First-principles data

An O atom (bonded to 1 Ga and 2 Zn; 2.83 Å from the defect) at an O vacancy holding one H (charge +1; as H on metal; the missing O was bonded to 1 In and 2 Ga; nearest metals Ga at 1.6 Å, Ga at 2.8 Å, In at 2.8 Å, In at 2.9 Å and Zn at 3.2 Å) in amorphous In-Ga-Zn oxide (In:Ga:Zn = 1:2:1) was studied in HSE06 on r2SCAN geometries (remark: such values missed their lab check; a learned potential made the glass), where its C_Q(¹⁷O) equals 4.67 MHz.
An O atom (bonded to 2 In and 2 Zn; 3.02 Å from the defect) at an O vacancy holding one H (charge +1; as H on metal; the missing O was bonded to 3 In; nearest metals In at 1.7 Å, In at 2.0 Å, In at 3.3 Å, Zn at 3.5 Å and In at 3.6 Å) in amorphous indium-zinc oxide (2:1 In:Zn) was studied in HSE06 on r2SCAN geometries (remark: such values missed their lab check; a learned potential made the glass; includes a lasting rearrangement of the glass), where its C_Q(¹⁷O) equals 2.75 MHz.
Within r2SCAN meta-GGA, an O atom (bonded to 4 Zn; 3.14 Å from the defect) at interstitial H (charge +1; as a hydroxyl; nearest metals Zn at 2.3 Å, Zn at 2.4 Å, Zn at 2.6 Å, Zn at 2.7 Å and Zn at 2.8 Å) in amorphous indium-zinc oxide (1:5 In:Zn) (remark: such values missed their lab check; a learned potential made the glass; includes a lasting rearrangement of the glass) is found to have a C_Q(¹⁷O) of -3.33 MHz and an EFG tensor asymmetry of 0.78.
An O atom (bonded to 2 In and 1 Zn at 1.95 to 2.13 Å) in amorphous phase of In-Ga-Zn-O with 2:1:2 cation stoichiometry (defect-free, melt-quenched sample 7) was studied in HSE06 on r2SCAN geometries (remark: such values missed their lab check; a learned potential made the glass), where its C_Q(¹⁷O) equals 3.65 MHz.
An O atom (bonded to 1 Ga and 3 Zn; 3.09 Å from the defect) (the higher in coupling of 2 such) at an O vacancy (charge 0; the missing O was bonded to 1 Ga and 3 Zn; nearest metals Zn at 1.4 Å, Ga at 1.6 Å, Zn at 2.4 Å, Zn at 2.6 Å and Zn at 3.3 Å) in amorphous phase of In-Ga-Zn-O with 1:3:6 cation stoichiometry was studied in HSE06 on r2SCAN geometries (remark: such values missed their lab check; a learned potential made the glass; includes a lasting rearrangement of the glass), where its C_Q(¹⁷O) equals 3.05 MHz.
An O atom (bonded to 3 In and 1 Ga; to 2 In and 1 Ga without the defect; 3.14 Å from the defect) at an O vacancy holding two H (charge 0; as two H on metals; the missing O was bonded to 2 In and 2 Ga; nearest metals Ga at 2.2 Å, Ga at 2.2 Å, In at 2.3 Å, In at 2.8 Å and In at 3.4 Å) in amorphous indium-gallium oxide (1:1 In:Ga) was studied in LAK on r2SCAN geometries (remark: such values missed their lab check; a learned potential made the glass; the sign means little, as η is near 1), where its C_Q(¹⁷O) equals -0.83 MHz.
An O atom (bonded to 2 In, 1 Ga and 1 Zn; 3.36 Å from the defect) at an O vacancy (charge 0; the missing O was bonded to 2 In and 1 Ga; nearest metals In at 1.5 Å, In at 1.8 Å, Ga at 2.2 Å, In at 3.6 Å and Ga at 3.7 Å) in amorphous In-Ga-Zn oxide (In:Ga:Zn = 3:2:1) was studied in LAK on r2SCAN geometries (remark: such values missed their lab check; a learned potential made the glass; the structure isn't a minimum in HSE06), where its C_Q(¹⁷O) equals 2.92 MHz.
An O atom (bonded to 3 Ga; 3.29 Å from the defect) at an O vacancy (charge +2; the missing O was bonded to 3 Ga; nearest metals Ga at 1.6 Å, Ga at 2.1 Å, Ga at 2.2 Å, Ga at 3.1 Å and Ga at 3.3 Å) in non-crystalline Ga2O3 was studied in LAK on r2SCAN geometries (remark: such values missed their lab check; a learned potential made the glass; includes a lasting rearrangement of the glass), where its C_Q(¹⁷O) equals 3.43 MHz.